diffusion of the interstitial H along the coincidence interface of NiAl(110) with two sheets of graphene, matched at 9:20 surface cells, rotated by 30°, graphene strained by 0.8% and -1.2% by r2SCAN+rVV10 (remark: the same calculation in r2SCAN missed its lab check; an idealized interface) -> segregation energy relative to the same defect in bulk NiAl (negative = favourable) -1.21 eV